{"formula": "Al(CH3)F2(ads) on RuAl(110) with Al/Ru termination", "xc": "detailed balance with unit sticking on RPBE//rev-vdW-DF2", "remark": "the same calculation in rev-vdW-DF2 missed its lab check on binding energies", "desorption rate constant at 200 °C, log10(k/s⁻¹)": 9.6, "desorption rate constant at 300 °C, log10(k/s⁻¹)": 11.0, "desorption rate constant at 400 °C, log10(k/s⁻¹)": 11.9}
{"formula": "WOF4 + SiCl4 → WOClF3 + SiCl3F (gas-phase ligand exchange)", "xc": "transition-state theory with Eckart tunneling on ωB97M-V//ωB97X-D3(BJ)", "remark": "not checked against measurements; part of the path wasn't followed, so the barrier may be higher", "common logarithm of the high-pressure limiting rate coefficient in cm³ molecule⁻¹ s⁻¹ at 100 °C": -24.8, "common logarithm of the high-pressure limiting rate coefficient in cm³ molecule⁻¹ s⁻¹ at 200 °C": -22.7, "common logarithm of the high-pressure limiting rate coefficient in cm³ molecule⁻¹ s⁻¹ at 300 °C": -21.3, "common logarithm of the high-pressure limiting rate coefficient in cm³ molecule⁻¹ s⁻¹ at 400 °C": -20.3}
{"formula": "oxygen vacancy with 2 incorporated hydrogen atoms near the interface of amorphous SiO2 on amorphous InGaZnO4", "case": "2.2 Å into the a-InGaZnO4 from interface 2", "xc": "r²SCAN", "remark": "one site in one model; a metastable level in HSE06; the glass itself may hold the carrier; the passivant doesn't stay bonded at the defect; includes a wider rearrangement of the stack; an unsure charge correction; the same calculation in HSE06 missed its lab check", "(+3/+2) charge transition level above the a-InGaZnO4 VBM [eV]": 1.03}
{"formula": "Al3Ru2", "sg": "I4/mmm, tetragonal", "case": "freestanding 0.36 nm (101) film, 6 atomic planes, both surfaces truncated at the Al plane 0.58 Å above the next Al plane, current in the [010] direction at 300 K", "xc": "PBEsol + non-self-consistent spin-orbit coupling on rescaled r2SCAN geometries", "remark": "not checked against measurements; partly reconstructed from the ideal cut", "ballistic conductance divided by width (Gb/W) [G₀/nm]": 2.98, "Sharvin conductance per unit area [×10¹⁵ S/m²]": 0.641, "specific ballistic conductance (G/A) divided by its bulk value": 1.30, "electrical conductivity normalized to the bulk value for the same constant relaxation time": 0.871}
{"formula": "bare Pt(111) surface", "case": "ordered monolayer of the amine C10H6F17N (R-NH2 → RNH2*, R = 1H,1H,2H,2H-perfluorodecyl), Γ = 3.75 molecules nm⁻², 1/cell", "xc": "BEEF-vdW on rev-vdW-DF2 geometries", "remark": "not checked against measurements", "reaction energy per molecule relative to the uncoated surface and gas-phase molecules (negative = favorable) [eV]": -1.47, "bare-substrate work function [eV]": 5.91}
{"formula": "the reaction cyclo[CH(SiH2)CHCHCHCH]* → cyclo[CH(SiH)CHCHCHCH]* + H* on Si-terminated Mo5Si3(110)", "xc": "r2SCAN+rVV10//rev-vdW-DF2", "remark": "not checked against measurements", "reaction energy for separately adsorbed reactants and products [eV]": -0.11}
{"formula": "reaction HfCpCl3* + H* → HfCl3* + CpH* on Hf/N-terminated HfN(100)", "xc": "rev-vdW-DF2", "remark": "this method puts whole depositions too far uphill", "reaction energy for separately adsorbed reactants and products [eV]": 1.07}
{"formula": "clean GaAs(110), strained by +3.0% in its plane", "case": "reaction AsH3(g) → AsH2* + H* (dissociative adsorption; AsH2 goes to the Ga atom and H to the As atom) at two bonded surface atoms (bare Ga and bare As), 1.44 nm² cell", "xc": "transition-state theory on HSE06-D3(BJ)//r2SCAN+rVV10", "remark": "r2SCAN+rVV10 missed its lab check on barriers", "decadic logarithm of the rate per available site in 1/s, from the gas phase over the barrier, at 1 Torr and 400 °C": 0.0, "decadic logarithm of the rate per available site in 1/s, from the gas phase over the barrier, at 1 Torr and 550 °C": 0.5, "decadic logarithm of the rate per available site in 1/s, from the gas phase over the barrier, at 1 Torr and 700 °C": 0.9, "log10 k (s⁻¹) for barrier crossing from the adsorbed state, 400 °C": 4.2, "log10 k (s⁻¹) for barrier crossing from the adsorbed state, 550 °C": 5.7, "log10 k (s⁻¹) for barrier crossing from the adsorbed state, 700 °C": 6.7}
{"formula": "an O vacancy near the interface of SiO2 on Si0.75Ge0.25(001) strained to Si", "case": "5.7 Å into the amorphous SiO2 from interface 1, total charge 0, reaction: Si-Si + NH3 → Si-NH2 + H-Si", "xc": "HSE06", "remark": "one path at one site in one model; an end point may not be fully relaxed; may include a change elsewhere in the stack; the path dips below its start; not checked against measurements", "forward activation energy [eV]": 1.08, "EFS − EIS [eV]": -1.13}
{"formula": "interstitial H near the interface of Al2O3 on cation-terminated In0.5Ga0.5As(001)", "case": "0.1 Å into the amorphous Al2O3 from interface 1, the upper cation-terminated (001) face of In0.5Ga0.5As against Al2O3, bonded to 1 O at charge +1, bonded to 1 O at charge -1, Fermi level at the VBM of In0.5Ga0.5As, against H2 molecules", "xc": "r²SCAN", "remark": "one site in one model; the H stays a proton, with its electrons on the stack's own atoms; not checked against measurements", "ΔEf, charge state 0 [eV]": 0.58, "ΔEf, charge state -1 [eV]": 1.24}
{"formula": "nitrogen adatom on the clean GaP (110) surface", "case": "0.80 adsorbates per nm²", "xc": "r2SCAN+rVV10", "remark": "a bond of the surface opens", "slab deformation energy [eV]": 1.64, "interaction energy of the deformed adsorbate and surface [eV]": -5.20, "nonlocal correlation contribution to the adsorption energy (dispersion) [eV]": -0.07, "change in vibrational zero-point energy (ZPE) due to adsorption [eV]": 0.09, "harmonic wavenumber of the highest-frequency adsorbate mode [cm⁻¹]": 941}
{"formula": "amorphous oxide of In and Zn in the atomic ratio 1:1", "case": "In atom (bonded to 4 O; 3.60 Å from the defect) at interstitial H (charge -1; as a hydroxyl; nearest metals Zn at 2.6 Å, Zn at 2.6 Å, In at 2.7 Å, In at 2.7 Å and Zn at 3.0 Å)", "xc": "r²SCAN", "remark": "not checked against measurements; a learned potential made the glass; it may ionize in a larger cell; metals trap two of the electrons, and in HSE06 such forms are almost never as stable as charge +1; includes a lasting rearrangement of the glass; without the cell's charged background, about 0.2 eV higher per unit of positive charge; with the core hole its sign may differ", "In 1s binding energy shift in the initial-state approximation, relative to the In mean in the pristine film [eV]": 0.13, "In 1s binding energy shift in the initial-state approximation, relative to the same atom without the defect [eV]": 0.13}